## ordered TaTe1.75S0.25 (space group No. 6)
r2SCAN+rVV10 results
density of states N(E) averaged over approximately E_F ± 0.4 eV: 0.497 states/eV per atom

## Fe12Co3Ni (space group Pm-3m)
revTPSS results
density of states N(E) averaged over approximately E_F ± 0.4 eV: 0.646 states/eV per atom
spin polarization P close to the Fermi level: -18.74 %
maximum local spin moment: 2.662 μ_B

## Co6VSi4 (space group No. 187), with the lattice vectors of Co6ZrSi4
BEEF-vdW results
density of states N(E) averaged over approximately E_F ± 0.4 eV: 0.977 states/eV per atom
spin polarization P close to the Fermi level: 23.89 %
maximum local spin moment: 1.123 μ_B

## GaBNSb (space group No. 156)
r2SCAN+rVV10 results
density of states N(E) averaged over approximately E_F ± 0.4 eV: 0.137 states/eV per atom

## Co7Ge3Si (space group P-6m2)
DFT (PBEsol) results
density of states N(E) averaged over approximately E_F ± 0.4 eV: 1.160 states/eV per atom
spin polarization P close to the Fermi level: -24.46 %
maximum local spin moment: 0.931 μ_B

## ordered NbW0.5Mo0.5Se4 (space group No. 25)
GFN1-xTB (tight binding) results
remark: doubtful: it relaxed to a cell whose proportions differ from the given one's by over 8%
density of states N(E) averaged over approximately E_F ± 0.4 eV: 0.574 states/eV per atom

## Pd2B (space group I4/mcm)
HSE06 hybrid DFT results
density of states N(E) averaged over approximately E_F ± 0.4 eV: 0.296 states/eV per atom

## AgCrTeF2 (space group No. 123), parallel (FM) spin order
WC results
density of states N(E) averaged over approximately E_F ± 0.4 eV: 0.262 states/eV per atom
spin polarization P close to the Fermi level: 60.56 %
maximum local spin moment: 2.886 μ_B

## Hf3VS4Se4 (space group No. 164)
r2SCAN+D3(BJ) results
density of states N(E) averaged over approximately E_F ± 0.4 eV: 0.198 states/eV per atom
spin polarization P close to the Fermi level: 71.79 %
maximum local spin moment: 1.416 μ_B

## Lu3Sb2Te (space group No. 194)
TM results
density of states N(E) averaged over approximately E_F ± 0.4 eV: 0.316 states/eV per atom

## PtNi8 (space group I4/mmm), no spin
DFT (PBEsol) results
density of states N(E) averaged over approximately E_F ± 0.4 eV: 2.251 states/eV per atom
total energy relative to the FM-initialised calculation: 49.77 meV per Ni atom

## MgNi2 (space group No. 62)
r2SCAN meta-GGA results
density of states N(E) averaged over approximately E_F ± 0.4 eV: 0.914 states/eV per atom
Voigt–Reuss–Hill shear modulus: 58.46 GPa
E_VRH: 152.3 GPa
polycrystalline Poisson's ratio ν (Hill average): 0.302
longitudinal sound speed in the polycrystalline material: 5.695 km s⁻¹
isotropic aggregate V_S: 3.032 km s⁻¹

## Au3Ni5 (space group No. 119), in the ferromagnetic phase
DFT (PBEsol) results
density of states N(E) averaged over approximately E_F ± 0.4 eV: 1.469 states/eV per atom
spin polarization P close to the Fermi level: -50.60 %
maximum local spin moment: 0.528 μ_B

## Zr3TaNb8 (space group R3m), -0.5% biaxial strain in the (10-10) plane
r2SCAN meta-GGA results
density of states N(E) averaged over approximately E_F ± 0.4 eV: 1.456 states/eV per atom
strain-induced change in total energy: 0.443 meV per atom
half-trace of the in-plane stress tensor (compression negative): -0.743 GPa

## Ag5Al7 (space group No. 38)
DFT (PBEsol) results
density of states N(E) averaged over approximately E_F ± 0.4 eV: 0.294 states/eV per atom

## Sr2Fe2O5 (space group No. 57), ε_[010] = +1.6%, uniaxial
DFT (PBEsol) results
density of states N(E) averaged over approximately E_F ± 0.4 eV: 0.438 states/eV per atom
spin polarization P close to the Fermi level: -37.44 %
maximum local spin moment: 3.405 μ_B
strain-induced change in total energy: 1.020 meV per atom
uniaxial stress (+ tensile, − compressive): 1.651 GPa
measured: unstrained Sr2Fe2O5 (Pnma): ordered moment 4.5 μB (for Fe, 77 K)

## Zr4NiPt3Ge4 (space group Pm), -3% uniaxial strain along [010]
r2SCAN meta-GGA results
density of states N(E) averaged over approximately E_F ± 0.4 eV: 0.266 states/eV per atom
strain-induced change in total energy: 9.383 meV per atom
uniaxial stress (+ tensile, − compressive): -5.790 GPa

## TaPt6Pb (space group No. 65), P4/mmm ordering
DFT (PBEsol) results
density of states N(E) averaged over approximately E_F ± 0.4 eV: 0.557 states/eV per atom

## Cr4FeCoAl6 (space group No. 38)
DFT (PBEsol) results
remark: not the ground state
density of states N(E) averaged over approximately E_F ± 0.4 eV: 0.619 states/eV per atom
spin polarization P close to the Fermi level: -26.46 %
maximum local spin moment: 2.467 μ_B

## CoZr4N5 (space group No. 87), (101)-layered antiferromagnetic order
r2SCAN+rVV10 results
density of states N(E) averaged over approximately E_F ± 0.4 eV: 0.273 states/eV per atom
maximum local spin moment: 2.081 μ_B

## RePt3S8 (space group C2/m)
GFN1-xTB (tight binding) results
density of states N(E) averaged over approximately E_F ± 0.4 eV: 0.505 states/eV per atom

## MoNi9Bi2 (space group P4/mmm)
MS2 results
density of states N(E) averaged over approximately E_F ± 0.4 eV: 0.873 states/eV per atom

## Zr6FeCd5 (space group No. 71)
GAM results
density of states N(E) averaged over approximately E_F ± 0.4 eV: 0.801 states/eV per atom

## HfMn2Ni9 (space group P4/mmm)
r2SCAN+rVV10 results
density of states N(E) averaged over approximately E_F ± 0.4 eV: 0.591 states/eV per atom
spin polarization P close to the Fermi level: -25.41 %
maximum local spin moment: 3.702 μ_B